With ωB97M-V/SMD//B3LYP-D4 with no outer waters, we obtain for the uncharged aqueous species [Cu(H2PO2)(H2O)2] (distorted T-shaped, singlet, ligand bound by 1 O; ligand, in any protonation state: hypophosphite) a Wiberg bond order between copper and the coordinating oxygen of the ligand of 0.23, a lowest Cu–OH2 Wiberg bond index of 0.06 and a highest WBI among the Cu–H2O bonds of 0.17.